Simulation summary

ullmannite-type NiSbSe was studied in PBE, where its density of states within about 0.4 eV of the Fermi level equals 0.450 states/eV per atom.